First-principles data

monoclinic CaMnF$_6$ (space group C2/m); r2SCAN+U; electron mass (along b) 4.5 m_e; electron mass (along c) 5.0 m_e; electron mass (normal to the bc plane) 10 m_e
triclinic C$_{12}$H$_{20}$N$_4$O$_{12}$P$_4$ (space group P-1); r2SCAN+rVV10; formation energy -0.82 eV per atom
triclinic VNi$_4$Pt$_4$ (space group P1); DFT-r2SCAN; sizes of spin moments (with spin-orbit coupling, V) 0.75 μB; sizes of spin moments (with spin-orbit coupling, Ni) 0.70 μB; sizes of spin moments (with spin-orbit coupling, Pt) 0.19 μB; net spin moment (with spin-orbit coupling) 2.42 μB per formula unit
ScPdAg (space group Cmcm); DFT-r2SCAN; absorption of a small sphere in water (400 to 700 nm) 17 μm²/μm³; absorption of a small sphere in water (700 to 1350 nm) 7.8 μm²/μm³